DFT results

[EAM (force field)] TaWMo2 in P2/m: isotropic shear modulus μ (Hill approximation) = 115.1 GPa, Hill-averaged Young's modulus = 301.1 GPa, Poisson's ratio νH in the Hill approximation = 0.308
[GGA-PBEsol] ordered Si0.5Ge2.5N4 in I-4: isotropic shear modulus μ (Hill approximation) = 106.4 GPa, Hill-averaged Young's modulus = 271.8 GPa, maximum zone-centre vibrational frequency of the computational cell = 864.9 1/cm, energy of mixing ΔE_mix (reference states: Si3N4 and Ge3N4, both in space group I-43d) = 3.091 meV atom⁻¹
[GGA-PBEsol] ordered GaAs0.8Sb0.2 in Imm2: isotropic shear modulus μ (Hill approximation) = 38.75 GPa, Hill-averaged Young's modulus = 96.84 GPa
[MACE-MPA-0 (machine-learned potential)] HfNi2GaAs in I4mm: isotropic shear modulus μ (Hill approximation) = 39.58 GPa, Hill-averaged Young's modulus = 109.2 GPa, elastic stiffness c11 = 173.3 GPa, elastic stiffness c12 = 134.5 GPa, elastic stiffness c13 = 135.5 GPa, elastic stiffness c33 = 214.8 GPa
[r2SCAN+rVV10] SrBi2O6 in P-31m: isotropic shear modulus μ (Hill approximation) = 38.74 GPa, Hill-averaged Young's modulus = 101.1 GPa, elastic stiffness c11 = 186.7 GPa, elastic stiffness c12 = 99.67 GPa, elastic stiffness c13 = 52.66 GPa, elastic stiffness c33 = 85.02 GPa
[GFN1-xTB (tight binding)] ordered Al0.25Ga0.75P0.25As0.5Sb0.25 in Cm: isotropic shear modulus μ (Hill approximation) = 26.90 GPa, Hill-averaged Young's modulus = 70.39 GPa, maximum zone-centre vibrational frequency of the computational cell = 361.1 1/cm, energy of mixing ΔE_mix (reference states: Ga4PAs2Sb and Al4PAs2Sb, both in space group P-42m) = -26.11 meV atom⁻¹, Poisson's ratio νH in the Hill approximation = 0.308, hardness (Vickers, empirical estimate) = 4.062 GPa
[MACE-MPA-0 (machine-learned potential)] BaSrTiSnO6 in Pmm2: isotropic shear modulus μ (Hill approximation) = 78.80 GPa, Hill-averaged Young's modulus = 195.0 GPa, maximum zone-centre vibrational frequency of the computational cell = 710.0 1/cm, Poisson's ratio νH in the Hill approximation = 0.237, longitudinal sound velocity vl (polycrystalline) = 6.195 km/s, polycrystalline shear wave velocity = 3.635 km/s
[PET-OMat-S (machine-learned potential)] CoCuSi2 in Pmn21 (remark: doubtful: it relaxed to a cell whose proportions differ from the given one's by over 8%): isotropic shear modulus μ (Hill approximation) = 38.79 GPa, Hill-averaged Young's modulus = 106.5 GPa
[MACE-MPA-0 (machine-learned potential)] Mg2CdZnO4 in P3m1: isotropic shear modulus μ (Hill approximation) = 34.12 GPa, Hill-averaged Young's modulus = 92.23 GPa, elastic stiffness c11 = 148.7 GPa, elastic stiffness c12 = 79.15 GPa, elastic stiffness c13 = 75.74 GPa, elastic stiffness c33 = 174.8 GPa
[PET-OMat-S (machine-learned potential)] LaFe2Ir2As12 in C2/m: isotropic shear modulus μ (Hill approximation) = 89.06 GPa, Hill-averaged Young's modulus = 214.4 GPa, maximum zone-centre vibrational frequency of the computational cell = 307.1 1/cm
[PET-MAD-S 1.6 (machine-learned potential)] ordered AlP0.2As0.8 in Imm2: isotropic shear modulus μ (Hill approximation) = 41.35 GPa, Hill-averaged Young's modulus = 103.6 GPa, Poisson's ratio νH in the Hill approximation = 0.253, hardness (Vickers, empirical estimate) = 6.243 GPa, longitudinal sound velocity vl (polycrystalline) = 6.023 km/s, polycrystalline shear wave velocity = 3.463 km/s
[PET-OMat-S (machine-learned potential)] diindium pentatelluride in I4/m: isotropic shear modulus μ (Hill approximation) = 14.29 GPa, Hill-averaged Young's modulus = 32.53 GPa, elastic stiffness c11 = 30.04 GPa, elastic stiffness c12 = -4.11 GPa, elastic stiffness c13 = 11.68 GPa, elastic stiffness c33 = 54.70 GPa